Crystal  Space group  Method  ΔE_f [eV/atom]
O28Si8TcY7  P1, triclinic  r2SCAN  -3.31
AlHfLi2  F-43m, cubic  r2SCAN  0.09
CaF2KNSr  R3m, rhombohedral  r2SCAN  -2.39
B2KO6TlZn2  P-1, triclinic  r2SCAN  -1.97